rev-vdW-DF2 gives Ti(HCl)Cp(NH)Cl adsorbed on N/Ti-terminated TiN(100) (remark: some starts fell apart, so it may be short-lived) a maximum Ti-C bond length within the adsorbate of 2.46 angstrom, a longest C–C bond in the adsorbed species of 1.43 angstrom, a maximum Ti-Cl bond length within the adsorbate of 2.55 angstrom, a length of the Cl–H bond in the adsorbed state of 1.46 angstrom and a length of the Ti–N bond in the adsorbed state of 1.69 angstrom.